Calculated properties

PBEsol+DMFT run on Co8Pt intermetallic in I4/mmm, No. 139, uniaxial [110] strain of +0.5% finished: theoretical band gap = 0.00 eV
DFT-HSE06 run on rock-salt CoO in Fm-3m (remark: not the ground state; doubtful: the run may have ended in a false, metastable or unconverged electronic or spin state) finished: theoretical band gap = 0.00 eV
PBEsol+SOC run on TlBiF6 (thallium bismuth fluoride) in R-3, No. 148 finished: theoretical band gap = 1.89 eV
DFT-HSE06 run on Pd2Pt6Ga intermetallic in Imm2, No. 44 finished: theoretical band gap = 0.00 eV
DFT-HSE06 run on Ba2FeNbO6 (barium iron niobium oxide) in P4/mmm, No. 123, ordered P4/mmm structure with 67% unlike-atom pairs finished: theoretical band gap = 1.93 eV
HSE06+D3 run on HgP2 (mercury phosphide) in P6_3/mmc, No. 194, +3% (0001) biaxial strain finished: theoretical band gap = 0.60 eV
HSEsol run on L10 TiIr, uniaxial [110] strain of +1.6% finished: theoretical band gap = 0.00 eV; vs experiment: unstrained TiIr (phase not stated): band gap = 0 eV (a metal, no gap)
DFT-r2SCAN run on In4BiAs2 (indium bismuth arsenide) in P1, No. 1 finished: theoretical band gap = 0.00 eV